DFT results

compound; space group; system; theory; result
YScCu2Ga2; P-3m1; at 3 GPa; HSE; density of states within about 0.2 eV of the Fermi level 0.318 states/eV per atom
Ni₆GeSi₂; P6̄; -; BEEF-vdW; volume 11.5 Å³ per atom